Simulation summary

chiolite-type Na5Cr3F14 was studied in r²SCAN+U, where its max. atomic-sphere spin moment ms equals 2.40 Bohr magnetons, its average spin splitting in the highest 1 eV of occupied states equals 0.003 eV and its splitting between spin-up and spin-down bands averaged over the bottom 1 eV of empty states equals 0.003 eV.

Within r2SCAN, MgHf4Co5 (P4/mmm, tetragonal) is found to have a max. atomic-sphere spin moment ms of 1.43 Bohr magnetons.

Zr5Mn4Rh (P4/mmm) was studied in r2SCAN, where its max. atomic-sphere spin moment ms equals 3.70 Bohr magnetons.

Within r²SCAN+rVV10, PdVTe6 (P-1, triclinic) is found to have a max. atomic-sphere spin moment ms of 1.79 Bohr magnetons.

Within r²SCAN+U, Ba2SrY2Cu2PtO10 (C2/m, monoclinic) is found to have a max. atomic-sphere spin moment ms of 0.64 Bohr magnetons.

HfTi4Bi (C2/m, monoclinic) was studied in r2SCAN, where its max. atomic-sphere spin moment ms equals 0.83 Bohr magnetons.

CaMg14TiO16 (Pmmm, orthorhombic) was studied in r²SCAN+U, where its max. atomic-sphere spin moment ms equals 1.27 Bohr magnetons.

Within r²SCAN+rVV10, Y3GaS (P21/m, monoclinic) is found to have a max. atomic-sphere spin moment ms of 0.17 Bohr magnetons.

Within r2SCAN, Y6Co2Ir (C2/m) is found to have a max. atomic-sphere spin moment ms of 1.29 Bohr magnetons.

Within r2SCAN, Zr4Fe7Si6 (Im-3m) is found to have a max. atomic-sphere spin moment ms of 2.44 Bohr magnetons.

Within r²SCAN+rVV10, CsGdCl4 (P-1, triclinic) is found to have a max. atomic-sphere spin moment ms of 6.95 Bohr magnetons.

Within r²SCAN+U, BaFeP2O7 (P21/c, monoclinic) is found to have a max. atomic-sphere spin moment ms of 3.41 Bohr magnetons and an energy of the lowest competing magnetic order relative to the lowest altermagnetic order of -0.8 meV per magnetic atom.